Computed values

| compound | space group | system | functional | remark | result |
|---|---|---|---|---|---|
| 4H-silicon carbide | - | Mo substituting for Si, 4H polytype, quasi-cubic (k) Si site, charge +1, 1 unpaired electron, no free-carrier scattering, 1e20 defects/cm³ | r2SCAN + T-matrix and Boltzmann transport | this method missed its lab check on dopants that give free carriers; the defect's scattering is probably a little low; leaves out scattering by the defect's spin or reorientation; rough, as its electronic state depends on the k-points | avg. phonon-defect scattering rate (ΔIFC only, f = 2 THz) 0.24 ns⁻¹; avg. phonon-defect scattering rate (ΔIFC only, f = 3 THz) 1.3 ns⁻¹; avg. phonon-defect scattering rate (ΔIFC only, f = 4 THz) 4.6 ns⁻¹; avg. phonon-defect scattering rate (ΔIFC only, f = 6 THz) 64 ns⁻¹; avg. phonon-defect scattering rate (ΔIFC only, f = 8 THz) 120 ns⁻¹; avg. phonon-defect scattering rate (ΔIFC only, f = 12 THz) 53 ns⁻¹ |
| BN | F-43m | interstitial C, charge -1, 1 unpaired electron, no free-carrier scattering, 1e20 defects/cm³ | r2SCAN + T-matrix and Boltzmann transport | this method missed its lab check on dopants that give free carriers; the defect's scattering is probably a little low; leaves out scattering by the defect's spin or reorientation | avg. phonon-defect scattering rate (ΔIFC only, f = 3 THz) 0.29 ns⁻¹; avg. phonon-defect scattering rate (ΔIFC only, f = 4 THz) 1.0 ns⁻¹; avg. phonon-defect scattering rate (ΔIFC only, f = 6 THz) 8.5 ns⁻¹; avg. phonon-defect scattering rate (ΔIFC only, f = 8 THz) 130 ns⁻¹; avg. phonon-defect scattering rate (ΔIFC only, f = 12 THz) 110 ns⁻¹; avg. phonon-defect scattering rate (ΔIFC only, f = 16 THz) 93 ns⁻¹ |
| gallium arsenide | - | interstitial Pt atom, neutral, 1e20 defects/cm³ | PBEsol (partly with r2SCAN force constants) + T-matrix and Boltzmann transport | the same calculation in r2SCAN missed its lab check; rough, as an atom is too loosely held to be harmonic | avg. phonon-defect scattering rate (ΔIFC only, f = 0.5 THz) 0.20 ns⁻¹; avg. phonon-defect scattering rate (ΔIFC only, f = 1 THz) 59 ns⁻¹; avg. phonon-defect scattering rate (ΔIFC only, f = 1.5 THz) 39 ns⁻¹; avg. phonon-defect scattering rate (ΔIFC only, f = 2 THz) 95 ns⁻¹; avg. phonon-defect scattering rate (ΔIFC only, f = 3 THz) 90 ns⁻¹; avg. phonon-defect scattering rate (ΔIFC only, f = 4 THz) 55 ns⁻¹ |